DFT results

- yttrium- and molybdenum-codoped HfO2, space group Pbcn (No. 60), cation-site fractions 12.5% Y and 6.25% Mo, zero external stress, random alloy modelled by one Hf26Y4Mo2O64 SQS: DFT (PBEsol) (remark: not checked against measurements) shortest axis of the pseudocubic unit cell 4.948 Å, intermediate edge length of the pseudocubic cell 5.210 Å, longest cell edge in the pseudocubic setting 5.729 Å
- CHF3 adsorbed on hydroxylated monoclinic HfO2(001), with 7.6 bridging OH per nm², coverage 0.95 per nm², intact: r2SCAN+rVV10 E_def(surface) 0.06 eV, deformation energy of the adsorbate 0.03 eV, interaction energy between the deformed adsorbate and the deformed surface -0.59 eV, ΔEc,nl on adsorption (nonlocal dispersion term) -0.20 eV, zero-point vibrational energy difference upon adsorption 0.03 eV, largest harmonic wavenumber of the adsorbed species 3168 cm-1
- Zn on Si's site near the interface of amorphous SiO2 on amorphous InGaZnO4, 1.1 Å into the amorphous SiO2 from interface 1, at a site bonded to 4 O: HISS (remark: one site in one model; includes a wider rearrangement of the stack; involves a charge at which the stack's own anions bond to each other; not converged with the cell's size; the same calculation in HSE06 missed its lab check) effective correlation energy U_eff at charge state +1 0.52 eV, effective correlation energy U_eff at charge state 0 0.84 eV, effective correlation energy U_eff at charge state -1 0.08 eV
- initially clean Cu(100) after adsorption of 7.9 F atoms per nm², removal of one surface atom as CuF(g), cell area 1.01 nm²: r2SCAN+rVV10 (remark: not checked against measurements; an upper bound) ΔE_removal at the most favorable site found, with any ligands drawn from the surface 3.89 eV
- excess K atom in non-crystalline SnO2, EF = (E_VBM + E_CBM)/2: DD-PBE0 on r2SCAN geometries (remark: not checked against measurements; a learned potential made the glass) stable charge state q 1 e
- bilayer of BiTeCl (Te-Bi-Cl from the bottom) in AbC AcB stacking, stacking notation starts at the bottom, capitals mark anions: optB86b-vdW (remark: not checked against measurements) valence band edge Ev relative to the vacuum above the top surface -6.977 eV, conduction band edge with respect to the vacuum level above the slab -6.047 eV
- conversion of surface-bound CH3CH2OH to surface-bound CH2CH2OH and one H adatom on Rh(111) with acac preadsorbed at an areal density of 1.9 nm⁻², 1.57 nm² cell, acac: acetylacetonate: rev-vdW-DF2 (remark: this method missed its lab check on clean surfaces' barriers) Ea from the adsorbed reactant 0.73 eV, reverse barrier referenced to the products adsorbed separately 0.74 eV
- Si2Cl6* → 2 SiCl3* over the (111) face of C54-structured TiSi2, Si-terminated and bearing 3.7 CH3CH(CH3)O per nm², A = 1.36 nm²: r2SCAN+rVV10//rev-vdW-DF2 (remark: the same calculation in rev-vdW-DF2 missed its lab check on clean surfaces' barriers; the barrier may be too high, as the path starts above the reactants' lowest state; the surface itself rearranges; the layer rearranges into a higher form than its reference, and a lower one may exist; only an estimate, as no saddle converged) transition-state level on the energy profile, with the gas-phase reactant as zero 1.48 eV
- antiparallel bilayer of GaSe-type AlS on HfS2 in AbC BaaB stacking, stacking order: bottom → top, anions: uppercase, in-plane lattices: strained to match: HSE06-D3(BJ) on r2SCAN+rVV10 geometries (remark: not checked against measurements) Δφ (electrostatic potential in vacuum, above minus below) -4.8 mV
- Al(CH3)3* → Al(CH3)2* + CH3* on Al-terminated Al3Ti(110) with 3.6 CH3CH(CH3)O nm⁻² preadsorbed, A = 1.4 nm²: r2SCAN+rVV10//rev-vdW-DF2 (remark: this method puts whole depositions too far uphill; an adsorbed state may be short-lived; the layer rearranges into a higher form than its reference, and a lower one may exist) energy of reaction with all species adsorbed separately -0.58 eV
- molybdenum monocarbide [P-6m2], iron on the molybdenum site (FeMo): PBEsol on r2SCAN geometries Fe magnetic moment 0 μ_B
- Cl diffusion along the coincidence interface of Mo(110) with Si-terminated 3C-SiC(111), domain-matched at 6:5 surface unit cells, 19.5° twist, SiC carrying strains of 2.3% and 0.2%: RPBE (remark: the same calculation in r2SCAN missed its lab check; an idealized interface) migration barrier of the Cl_Mo–V_Mo complex in the [-111] direction 2.47 eV, Cl interstitial/interstitialcy migration energy, [-111] direction 1.38 eV, Cl interstitial/interstitialcy migration energy, [1-12] direction 1.82 eV
- amorphous In-Ga oxide (In:Ga = 1:5), O atom (neighbours Ga at 1.85 Å (which has 4 O), Ga at 1.89 Å (4 O), Ga at 1.89 Å (4 O)), defect-free, quenched sample 4, 1 eV broadening, energy scale calibrated to ZnO's measured peak: LAK with a full core hole on r2SCAN geometries (remark: not checked against measurements; a learned potential made the glass) absolute height of the 1st of 3 peaks in the oxygen K-edge absorption spectrum 1.44 Mb, O K-edge XAS peak cross-section (peak 2 of 3) 0.83 Mb, oxygen K-edge X-ray absorption cross section at peak 3 of 3 0.43 Mb
- ordered Hf0.5Zr0.5O2 [Pc], complex of scandium on the hafnium site and hydrogen in an interstitial position (Sc_Hf–H_i), μ_tot(q = -1) = 1 μB, μ_tot(q = -2) = 0 μB: DD-r2SCAN (remark: one charge is never the lowest (negative U)) (-1/-2) defect level above the top of the valence band 3.34 eV, (-1/-2) defect level below the bottom of the conduction band 2.99 eV
- GaAlAs2:Se (P-4m2, [Se] = 6.8×10²⁰ cm⁻³, 3.12% of As sites), atomically ordered alloy, neutral dopants on a regular lattice, r2SCAN cell of the dopant-free crystal, SOC off: r2SCAN meta-GGA (remark: the same calculation in HSE06 missed its lab check) calculated bandgap shift of the undoped host with the same number of added electrons and a uniform compensating background -0.003 eV
- NH2/H-terminated Si(100)-(2×1) (one of each per dimer, all NH2 on the same side of the dimer row), reaction N-H* + ZrCp(NMe2)3 → N-Zr(C5H5)(NMe2)2* + HNMe2 (first ligand exchange), simulation cell of area 1.18 nm²: transition-state theory on rev-vdW-DF2//r2SCAN+rVV10 (remark: r2SCAN+rVV10 missed its lab check on barriers) log10 of the rate constant (s⁻¹) for reaction from the adsorbed state at 100 °C 6.7, log10 of the rate constant (s⁻¹) for reaction from the adsorbed state at 200 °C 7.7, log10 of the rate constant (s⁻¹) for reaction from the adsorbed state at 300 °C 8.3, log10 of the rate constant (s⁻¹) for reaction from the adsorbed state at 400 °C 8.7